## α-cristobalite SiO2(101) with 4.9 single silanols per nm², etch step (*O)SiF3 + HF(g) + HF(g) → *OH + HF(g) + SiF4(g) (HF breaking the last Si-O back bond, with a second HF as the proton's relay; once the site has reacted with 2 HF), 1.63 nm² cell
RPBE//r²SCAN+rVV10 results
remark: r2SCAN+rVV10 missed its lab check on barriers; a higher saddle may lie on the way; the saddle covers only a later part of the step
barrier height measured from the adsorbed state: 2.09 eV
saddle-point energy relative to the separated reactants: 1.40 eV